Computed values

Compound; Space group; System; Theory; Remark; Formation energy [eV]
SnGe3; P3m1; neutral Ge vacancy (site 2 of 9), 36-atom cell, Sn-rich; revTPSS; doubtful: it includes the strain energy of another functional's geometry; 1.7
Ag4In2SnSb; Pmm2; neutral Sn vacancy, 32-atom cell, from the pure elements; PBE; -; 0.1
Sn₂Ge₃Si₃; P3m1; point defect Si_Ge⁰ (next to 4 Sn), 32-site supercell, all Δμ = 0 relative to the elemental phases; LAK; doubtful: it includes the strain energy of another functional's geometry; 0.1
collapsed tetragonal Ca122; -; point defect Va_Fe⁰, 25-site supercell, all Δμ = 0 relative to the elemental phases; MACE-MPA-0 (machine-learned potential); -; 0.2
gallium selenide; -; point defect Va_Se⁰ (site 2 of 3) in a sheet, supercell of 36 atoms, under gallium-rich conditions; PBE; doubtful: it includes the strain energy of another functional's geometry; 1.2
Ge2SiC3; Cm; neutral H interstitial, 36-atom cell, from the pure elements; SCAN; doubtful: it includes the strain energy of another functional's geometry; 2.0
MgZn3O4; Pm; neutral O vacancy (site 1 of 4), 32-atom cell, from the pure elements; PBEsol; -; 4.3
MgCd₃Zn₂Te₆; P3m1; point defect Va_Te⁰ (site 4 of 6), 36-site supercell, all Δμ = 0 relative to the elemental phases; PBE+D3; doubtful: it includes the strain energy of another functional's geometry; 1.9
In₅P₂As₃; Cm; point defect Va_In⁰ (site 5 of 5), 30-site supercell, all Δμ = 0 relative to the elemental phases; LDA; doubtful: it includes the strain energy of another functional's geometry; 4.2
Al2AsSb; R3m; neutral Al vacancy (next to 1 As and 3 Sb), 28-atom cell, from the pure elements; r2SCAN; doubtful; 2.8
trigonal selenium; P3₁21; point defect Liᵢ⁰, 27-atom supercell at +3% equibiaxial strain parallel to (0001), pure elements as reservoirs; r2SCAN+D3(BJ)-ATM; doubtful: it includes the strain energy of another functional's geometry; -0.7
Hf4Ti3IrSi8; Pm; neutral Hf-on-Ti antisite (site 1 of 3), 32-atom cell, from the pure elements; PBEsol; -; 0.0